Simulation summary

rhombohedral CaMgPH (space group R-3m, rhombohedral), +2% biaxial strain parallel to (0001); rVV10; theoretical smallest direct gap 2.291 eV
orthorhombic AuCo2Sn2 intermetallic (space group Pmma, orthorhombic); PET-OMat-S (machine-learned potential); formation energy -0.1 eV per atom
tetragonal Co3AgAl4 intermetallic (space group P4/mmm, tetragonal), pressure: 3 GPa; DFT-r2SCAN; change in volume -1.852 %
orthorhombic copper magnesium chloride (Cu2MgCl4) (space group Aem2, orthorhombic), pressure: 2 GPa; r²SCAN0; theoretical smallest direct gap 3.980 eV
cubic CdCu4In intermetallic (space group F-43m, cubic); PET-OMat-S (machine-learned potential); volume 15 Å³ per atom
cubic cerium iridium boride (CeIr3B) (space group Pm-3m, cubic); DFT-r2SCAN; volume 15 Å³ per atom
AgAuCl4 (space group C2/m), +3% uniaxial strain along [001]; HSE06+D3; theoretical smallest direct gap 2.239 eV; energy relative to the unstrained cell 0.874 meV/atom; uniaxial stress, positive in tension 0.391 GPa
trigonal Er2CCl2 (space group P-3m1, trigonal); MACE-MPA-0+D3(BJ) (machine-learned potential) (remark: without LO-TO splitting); highest zone-center phonon frequency 446 cm⁻¹
rhombohedral LaY2Fe9 intermetallic (space group R-3m, rhombohedral); SevenNet-l3i5 (machine-learned potential) (remark: without LO-TO splitting); highest zone-center phonon frequency 273 cm⁻¹
orthorhombic hafnium zirconium molybdenum silicide (HfZr3Mo2Si4) (space group Amm2, orthorhombic), +2% biaxial strain parallel to (001); vdW-DF-cx; density of states within about 0.2 eV of the Fermi level 0.389 states/eV per atom
ScCuHf2N4 (space group Cmcm); HISS; theoretical band gap 1.5 eV
rhombohedral cadmium manganese selenide (CdMnSe2) (space group R3m, rhombohedral); DFT-r2SCAN (remark: not the ground state); volume 27 Å³ per atom